Formula; Space group; System; Theory; Remark; Result
zirconium disilicide; Cmcm; no deviation from stoichiometry; RPBE + transition-state theory with r2SCAN vibrations; "the same calculation in r2SCAN missed its lab check on diffusion in compounds; a lower path may exist"; "Ea of Zr net-transport diffusivity (not tracer) at 300 °C, ∥ c 4.33 eV; log10 of the mass-transport (non-tracer) diffusion coefficient of Zr along the c axis in cm²/s at 100 °C -57.8; log10 of the mass-transport (non-tracer) diffusion coefficient of Zr along the c axis in cm²/s at 300 °C -37.4; log10 of the mass-transport (non-tracer) diffusion coefficient of Zr along the c axis in cm²/s at 400 °C -31.8"
isolated neutral P–K atom pair; -; different orbitals for different spins, lowest state found; scalar-relativistic r2SCAN; -; "⟨S**2⟩ at r = 0.45 Å 0.00; ⟨S**2⟩ at r = 0.5 Å 0.00; ⟨S**2⟩ at r = 0.6 Å 0.00; ⟨S**2⟩ at r = 0.7 Å 2.01; ⟨S**2⟩ at r = 0.8 Å 6.02; ⟨S**2⟩ at r = 0.9 Å 0.00"
gas-phase dissociative ionization e⁻ + Pd(allyl)(NH2) → Pd(NH2) + allyl⁺ + 2 e⁻; -; -; ωB97M-V//ωB97X-D3(BJ); "not checked against measurements; unsure, as CCSD(T) disagrees"; thermodynamic threshold energy at 0 K 10.52 eV
gaseous GeMeI3; -; name: triiodo(methyl)germane; PBE0-D3(BJ)//ωB97X-D3(BJ); not checked against measurements; "first vertical ionization energy 8.96 eV; adiabatic ionization energy (AIE) including structural rearrangement of the cation 8.79 eV; AEA 2.04 eV"
substitutional nitrogen impurity (N_O) in amorphous In-Ga-Zn-O of composition In:Ga:Zn = 4:1:1; -; host O site with Ga/Zn/In/In neighbours originally at 2.00/2.07/2.27/2.30 Å; HSE06 (relaxed in HSE06); "a learned potential made the glass; not checked against measurements, and a related check on crystals missed; one site in one model"; ε(+1/−1) − Ev 2.19 eV
dimolybdenum carbide; Pbcn; Cu_i diffusion, setting with a shortest and b longest; r²SCAN; -; "Q_Bader(Cu), lowest-energy state -0.37 e; magnetic moment of Cu in the lowest-energy state 0.0 Bohr magnetons; relaxation volume in the lowest-energy state 12.1 Å³; shortest Cu-C distance in the lowest-energy state 2.30 angstrom; shortest Cu-Mo distance in the lowest-energy state 2.34 angstrom"
gas-phase reaction Al(N(CH3)2)(CH3)2 → Al(CH3N)(CH3)2 + CH3; -; -; a collision-limit estimate on ωB97M-V//PBE0-D3(BJ) with Lindemann falloff; not checked against measurements; log10 of the upper limit to the rate constant in s⁻¹ at 300 °C in 100 Pa of N2 -13.5
the gas-phase dissociative electron attachment e⁻ + Rh(SiH3) → Rh + SiH3⁻; -; -; ωB97M-V//ωB97X-D3(BJ); "not checked against measurements; a ground state's spin is unsure; an atom's spin-orbit lowering may be too small"; thermodynamic threshold energy at 0 K 1.47 eV
GaN (wurtzite), Sr content 12.5% and Zr content 12.5% of cation sites; -; 0 GPa, Ga36Sr6Zr6N48 quasirandom supercell, single configuration, one polar domain; DFT-LDA; the same calculation in r2SCAN+rVV10 missed its lab check; "33 component of the piezoelectric strain tensor d 7.1 pm/V; 31 component of the piezoelectric strain tensor d -3.5 pm/V; 15 component of the piezoelectric strain tensor d -5.2 pm/V; d33,f of a substrate-clamped film along the c axis 4.15 pm/V"
alpha-quartz silica; -; Al_Si, net magnetization 2 μB (q = +1), 1 μB (q = 0); DD-r2SCAN; such values missed their lab check; "vertical emission energy for recombination of a conduction band electron with the defect in charge state +1 6.94 eV; vertical photoionisation energy for electron release from charge state 0 10.20 eV; Eem for hole capture at q = 0 (vertical, if radiative) 0.38 eV; E_abs for hole photoemission to the valence band from q = +1 (vertical) 3.64 eV"
Al(C2H5)3* → Al(C2H5)2* + C2H5* on acac-precovered, Al-terminated θ-CuAl2(001) (2.2 acac/nm²); -; 1.83 nm² cell, acac: acetylacetonate; harmonic transition-state theory on optB88-vdW//rev-vdW-DF2; "the same calculation in rev-vdW-DF2 missed its lab check on clean surfaces' barriers; the surface itself rearranges; the layer rearranges into a higher form than its reference, and a lower one may exist; the layer has a lower arrangement that the search missed; only an estimate, as no saddle converged; may be too fast, as any rise to the separated fragments isn't counted"; "lg(k_fwd/s⁻¹) at 200 °C 5.4; lg(k_fwd/s⁻¹) at 300 °C 6.4; lg(k_fwd/s⁻¹) at 400 °C 7.1"
the reaction CH3CHC(O)CCHCHC* + O* → CH3CC(O)CCHCHC* + OH* on Ir(111); -; -; r2SCAN+rVV10//rev-vdW-DF2; not checked against measurements; energy change of the surface reaction, each species adsorbed on its own 0.18 eV
vacuum-separated Hf0.5Zr0.5O2 (101) slab containing 5 cation planes and constructed from the tetragonal structure (space group P42/nmc); -; orientation given for a 3.6 Å × 3.6 Å × 5.2 Å cell, alternating hafnium and zirconium planes, 2×1 lateral cell, bare surfaces; r2SCAN+rVV10; "the same calculation in HSE06 missed its lab check; the k-mesh can miss a band edge"; ionisation energy from the bulk band edge (mean of both faces) 7.64 eV
4H-silicon carbide; -; H_i-Ge_Si associate, 4H polytype, charge 0, spin 1/2, on the quasi-cubic site of Si, about Cs symmetry, nucleus: C with 4 Si at 1.88 to 1.90 Å, 2.3 Å from the atom with the most spin; DD-PBE0 on HSE06 geometries; this charge is never the stable one; "¹³C Fermi contact term a 16.2 MHz; b(¹³C) (where A∥ = a + 2b) 4.66 MHz; net spin within the atom's Voronoi cell 0.041 electrons"
hydroxylated anatase TiO2(001), with 4.7 terminal OH per nm², after replacing 4.7 OH per nm² by Cl; -; 1.28 nm² surface cell; r2SCAN+rVV10; -; shift of the vacuum level from the unmodified surface, relative to the potential deep in the slab 0.77 eV
β-Si3N4(0001) surface terminated with 6.0 NH2 and 6.0 NH per nm²; -; "band of the C-H stretch of CH3 bonded to N (the lower in wavenumber of 2 such; 2 modes per cell) at the reacting site after the step N-H* + SiMe3(NMe2) → N-SiMe2(NMe2)* + CH4, cell area 1.5 nm²"; r2SCAN+rVV10; "such values missed their lab check in r2SCAN+rVV10; the product may have lower forms"; "intensity-weighted average harmonic wavenumber 2926 cm⁻¹; anharmonic frequency (Morse estimate) 2800 cm⁻¹; harmonic wavenumber with deuterium substituted for hydrogen 2110 cm⁻¹"
Br in place of one Si atom 4.5 Å below the Si-terminated hexagonal MoSi2(10-11) surface; -; -; rev-vdW-DF2; this method missed its lab check on pure metals; reaction energy for substituting Br for Si, consuming HBr(g) and yielding ½ H2(g) and Si(s) 4.05 eV
silicon dangling bond back-bonded to three carbon atoms near the interface of SiO2 with the (11-20) face of 4H-SiC; -; 0.8 Å into the 4H-SiC from interface 2, total charge +1, reaction: Si-H + H on an anion → bare Si + H2; HISS; "one path at one site in one model; the H2 is bound to the site; the same calculation in HSE06 missed its lab check"; "forward barrier height 1.14 eV; energy of the transition state relative to the final state 0.19 eV; reaction energy ΔEr (EFS − EIS) 0.96 eV"
bare Ru(0001) slab; -; "reaction HfCl4 → HfCl3* + Cl* at a full inhibitor layer of diethyl disulfide (bound by Et2S2 → 2 C2H5S*; 2.5 per nm²), 1.57 nm² supercell"; r2SCAN+rVV10; the inhibitors move aside, over an unknown barrier; "r‡(Hf–Cl) for the reacting atoms 2.88 angstrom; r‡(Hf–Ru) for the reacting atoms 2.63 angstrom; r‡(Cl–Ru) for the reacting atoms 2.93 angstrom"
Al(CH3)2Cl/W(110); -; -; rev-vdW-DF2; "this method missed its lab check on binding energies; some starts fell apart, so it may be short-lived"; "free energy of adsorption with harmonic vibrational contributions at 200 °C and 10 Pa -0.72 eV; free energy of adsorption with harmonic vibrational contributions at 300 °C and 10 Pa -0.44 eV; free energy of adsorption with harmonic vibrational contributions at 400 °C and 10 Pa -0.17 eV"
gaseous AlC9F6H16NO2 in the saturated vapor over solid Al2(C7H10F6NO2)2(Me)4 (C7H10F6NO2 has SMILES COCCNCC([O-])(C(F)(F)F)C(F)(F)F); -; molecular solid, space group: P21/c, formula units per primitive cell: 2, packing: hypothetical, from the In analog; r2SCAN-D4//rev-vdW-DF2; "the same calculation in rev-vdW-DF2 missed its lab check on differences between like compounds; melting and decomposition are ignored; this method overstates metal-organics' vapor pressures, on average over tenfold"; vapor mole fraction yi at P_sat = 1 Torr 1
InP (F-43m) with O on 1.56% of the P sites (3.1×10²⁰ cm⁻³); -; periodic array of neutral dopants, at the undoped r2SCAN+rVV10 lattice, no spin-orbit coupling; LAK on r2SCAN geometries; not checked against measurements; "calculated in-gap impurity band centroid above the valence band edge 1.28 eV; calculated bottom of the impurity band in the band gap, measured from the valence band maximum 0.87 eV; calculated in-gap impurity band top (VBM = 0) 1.38 eV; filling fraction of the dopant-induced band in the gap 51 %; O site-projected character of the impurity band (IB) within the bandgap 6 %; total projected weight of the in-gap impurity states on O's neighbors 40 %"
the gas-phase ion-pair formation e⁻ + LaEtCl2 → LaEtCl⁺ + Cl⁻ + e⁻; -; -; ωB97M-V//ωB97X-D3(BJ); not checked against measurements; thermodynamic threshold energy at 0 K 7.07 eV
amorphous In-Zn oxide (In:Zn = 2:1); -; "In atom (bonded to 5 O; to 6 O without the defect; 2.66 Å from the defect) at an O vacancy (charge +2; the missing O was bonded to 1 In and 3 Zn; nearest metals Zn at 2.0 Å, Zn at 2.0 Å, Zn at 2.3 Å, In at 2.7 Å and In at 3.3 Å)"; r²SCAN; "not checked against measurements; a learned potential made the glass; without the cell's charged background, about 0.2 eV higher per unit of positive charge; with the core hole its sign may differ"; "ΔEB(In 1s, initial state) with respect to the pristine-film In average 0.01 eV; In 1s binding energy shift without final-state effects, relative to the same atom in the absence of the defect 0.41 eV"